hybrid DFT (HSE06) predicts that Rh₃Pd (P4/mmm, #123) has a calculated band gap of 0.00 eV.
MS-PBEl gives calcium incorporated on the magnesium sublattice (Ca_Mg) in akimotoite (magnesium metasilicate) (sublattice concentration 1/8) a substitution energy of 0.51 eV.
DFT (r2SCAN) gives Pd₃Te₃Se (Cm, #8) a mean distance from Te to its 4 nearest neighbours of 2.761 Å and a mean distance from Se to its 4 nearest neighbours of 2.601 Å.
DFT (r2SCAN) predicts that zinc incorporated on the cadmium sublattice (Zn_Cd) (site 4 of 5) in Cd₅HgSe₆ (Cm, #8) (sublattice concentration 1/15) has a lattice constant a of 15.99 Å, a lattice constant b of 4.326 Å, a lattice constant c of 10.30 Å, a mean distance from the doped site to its 4 nearest neighbours of 2.485 Å and a change in volume per atom of -1.287 %.
vdW-DF2 predicts that an ordered Mg₀.₅Cd₀.₂₅Hg₀.₂₅Te(11-20) slab (P3m1, #156) (slab thickness = 4.6 Å) has an electron affinity of 3.21 eV.
DFT (r2SCAN) gives Cr₃Rh₇ (C2/m, #12) (remark: not the ground state) a density of states within about 0.2 eV of the Fermi level of 0.920 states/eV per atom, a spin polarisation near the Fermi level of 30.57 % and a largest spin moment on one atom of 2.827 μB.
r²SCAN+D3(BJ) gives a sheet of HfTaSe2Te2 (C2/m) (2 layers) a calculated band gap of 0.00 eV.
hybrid DFT (HSE06) gives an Y₂Pd₆B(0001) slab (R-3m, #166) (slab thickness = 9.3 Å) a work function of 4.36 eV.